Calculated properties

amorphous-phase Ta2O5, reaction Ta-O + HCl → Ta-Cl + H-O of one molecule with one Ta-O bond, at one 1.89 Å bond picked for a low transition state, with the attacked Ta bonded to 5 O, and the leaving O to 2 Ta at an angle of 160° to the bond, at the transition state by r²SCAN+rVV10 (remark: a learned potential made the glass; the attacked bond doesn't fully break; a higher saddle may lie on the way) → partial charge of the attacked tantalum from Bader analysis 2.92 e, Bader charge on the leaving O atom -1.22 e, q_Bader(Cl of the molecule) -0.61 e, Bader charge on the transferred H atom 0.53 e